Computed values

Crystal; Space group; Case; Method; Remark; Result; measured
Pt/Co3/Pd1/Cu1 at −2% strain; -; -; Quantum ESPRESSO (ultrasoft); -; "work function 4.76 eV; cap's work of separation 4.02 J/m²"; -
hexagonal RbNi4Sn5 intermetallic; P-6m2; -; PBE; -; volume 22.3 Å³ per atom; -
tetragonal TiGeSe; P4/nmm; -; r2SCAN+rVV10; -; net magnetic moment 0.00 μB per atom; -
trigonal Ta6CN2; P-31m; (2-1-12)-oriented surface; r²SCAN; -; work function 3.88 eV; -
4H polytype of SiC containing 10^18.6 Al dopant atoms/cm³ after growth at 1600 °C in a 10^−1 bar hydrogen ambient with anion share 1; -; -; VASP (PBEsol); "hydrogen from H2 or its compound with the anion, whichever gives it the lower chemical potential; in holes, at the solubility limit"; log10 of the doping limit per cm³ 19.63; -
tetragonal Na2Au intermetallic; I4/mcm; -; r²SCAN; -; calculated band gap 0.00 eV; -
cubic silver zinc iodide; Fd-3m; -; r²SCAN; -; formation energy -0.43 eV per atom; -
orthorhombic K4Li2BiSb (potassium lithium bismuth antimonide); Amm2; -; HSE06+D3; -; formation energy -0.55 eV per atom; -
tetragonal CsCu2Se2 (cesium copper selenide); I4/mmm; -; PBE; -; formation energy -0.54 eV per atom; -
scheelite-type BaMoO4; I41/a; -; DD-r2SCANH with spin-orbit coupling; -; calculated band gap 7.05 eV; optical gap 4.3 eV (scheelite, powder, solid-state synthesis at 900 C, crystallite size 154 nm, UV-Vis absorption)
CsGeF3; R3m; -; r2SCAN+rVV10; -; "hole self-trapping energy 0.92 eV; depth of the self-trapped hole's level 2.65 eV"; -
rhombohedral Zn3In2Se6 (zinc indium selenide); R3; -; r2SCAN+rVV10; -; "density 5.39 g/cm³; energy above competing phases 19 meV/atom; cohesive energy 3.17 eV/atom"; -
CsIr2P2; I4/mmm; -; r2SCAN+rVV10; -; net magnetic moment 0.00 μB per atom; -
orthorhombic KGaH2 (potassium gallium hydride); Pnma; -; HSE06; -; calculated least direct gap 2.35 eV; -
SnS doped to 10^19.45 cm⁻³ with sodium and grown at 420 °C with the anion chemical potential a fraction 1 of the way from the anion-poor to the anion-rich limit; -; -; VASP (PBEsol with hybrid band edges); -; "log10 of the holes per cm³ 19.46; log10 of the compensating charge per cm³ 12.74; log10 of the solubility per cm³ 20.05; supersaturation -0.195 eV"; -
tetragonal MgCoSi (magnesium cobalt silicide); P4/nmm; (001)-oriented surface; RPBE; on (001), nearest to Mg and Si; "barrier to splitting gaseous H2 in RPBE 0.69 eV; transition-state energy for splitting H2 in RPBE 0.69 eV; energy of H2's fragments side by side in RPBE 0.19 eV"; -
tetragonal Ir3ZnB2 (iridium zinc boride); I-4m2; (001)-oriented surface; RPBE; -; "adsorption energy of C by RPBE 3.87 eV; adsorption energy of CH3 by RPBE 0.81 eV; adsorption energy of C less that of CH3 by RPBE 3.06 eV"; -
tetragonal NdFeSi (neodymium iron silicide); P4/nmm; -; r²SCAN; -; volume 19.6 Å³ per atom; -
tetragonal Li3KSiO4; I41/a; native O interstitial; r²SCAN; -; "binding energy of one added O atom -1.01 eV; volume that one added O atom takes up 12.8 Å³; change of the cell's net moment with one O atom added 0.00 μB"; -
AcRhSi; P213; (201) surface; r²SCAN; -; surface energy 1.31 J/m²; -
Ge(110) covered with 3 atomic planes of CdS and topped with Pt; -; -; our DFT code (LDA); -; "electron barrier 0.655 eV; log10 of the density of mid-gap states 13.11 per eV and cm²; work of separation 1.29 J/m²"; -
trigonal SnB2O3F2; P31m; -; HSE06; -; calculated least direct gap 6.01 eV; -
hexagonal CsAs4O6I; P6/mmm; (0001)-oriented surface; band alignment in G0W0 (on r2SCAN's bands); -; "ionisation energy by G0W0 at the most stable face 7.43 eV; electron affinity by G0W0 2.95 eV"; -
orthorhombic CsGaF4 (cesium gallium fluoride); Pmmn; -; PBEsol; -; density 4.85 g/cm³; -